Calculated properties

r²SCAN gives W4HfN8 in P2/m a magnetic moment of 0.00 μB per atom.

r²SCAN predicts that Ir2Os7Mo6N3 in P-62m has a magnetic moment of 0.00 μB per atom.

r²SCAN gives InNb2Sc3B8Sb in P3m1 a magnetic moment of 0.00 μB per atom.

r²SCAN predicts that Ni3Ta7O20 in P2/c (remark: the magnetic order is undecided) has a magnetic moment of 0.03 μB per atom.